Calculated properties

formula	case	theory	remark	trap energy E_T − E_V for the 0/-2 transition, with respect to the GaN valence band [eV]
interstitial O in the near-interface region of the HfO2/GaN(0001) system	3.5 Å deep in amorphous HfO2, from the Ga-face GaN(0001) interface (no. 1), bonded to 3 Hf and 1 O (charge 0) or to 4 Hf (charge -2)	TASK	one site in one model; includes a wider rearrangement of the stack; not converged with the cell's size; the same calculation in HSE06 missed its lab check	0.27